We ran PET-OMAD-S (machine-learned potential) on ordered YSi₀.₅Ge₁.₅ in No. 20 and found that its bulk modulus is 78 GPa.

When InZrSc in No. 107 is calculated with r²SCAN+SOC, the formation energy is -0.4 eV/atom.

When TiRuIrPt in Pmmm is calculated with GGA-PBEsol, the volume is 14 Å³/atom.

When AlGa₃In₂P₂As₄ in No. 1 is calculated with SCAN+rVV10, the formation energy is -0.4 eV/atom.

When Na₂SiP₂ in No. 72 is calculated with GGA-PBEsol, the volume is 22 Å³/atom.

When ScKGeBr₃Cl₃ in No. 1 is calculated with GGA-PBEsol (remark: doubtful), the electron effective mass is 8.36 m_e.

We ran r²SCAN on Ga₅CuHf in No. 123 (remark: doubtful: two programs disagree under PBEsol) and found that its lattice constant c is 6.476 Å.

When SnNb₃S₈ in No. 164 is calculated with rVV10, the formation energy is -0.9 eV/atom.

When CdZnMg₄O₆ in No. 12 is calculated with HSE06, the calculated smallest direct gap is 4.242 eV.

When Al₃MnTiHf₂ in No. 183 is calculated with PBEsol+DMFT, the largest lasting moment of a d shell in the paramagnet is 2.021 μB and the largest instantaneous moment of a d shell is 2.769 μB.

When HgAg₂GeS₃Te in No. 8 is calculated with r²SCAN, the volume is 25 Å³/atom.

We ran r²SCAN on B₅P₃Sb₂ in No. 160 ((0001) biaxial strain, ε∥ = +3%, ε⊥ = 0) and found that its lowest optical phonon at the zone centre (negative if imaginary) is 84.04 cm⁻¹.